Calculated properties

## La6SiSb2Te3 [C2/m]
r²SCAN+rVV10 results
tellurium 5p band centre (filled states only, Fermi level at zero): -3.64 eV

## Ti3Pd12Ag [P4/mmm]
DFT-r2SCAN results
silver electric field gradient (V_zz): 2.27 ×10²¹ V/m²
EFG asymmetry (Ag): 0.00

## V(C4O4)(OH)·3H2O [P-1]
r²SCAN+U+rVV10 shifted to the HSE06 gap results
long-wavelength refractive index: 1.76
optical permittivity ε_opt: 3.10
real part of the complex refractive index at 589 nm: 1.82
optical anisotropy Δn in the long-wavelength limit: 0.376
Δn(589 nm): 0.436
V-number: 16

## Ba3ZnIrO6 [C2/c]
DFT-r2SCAN results
average electron effective mass: 7.00 mₑ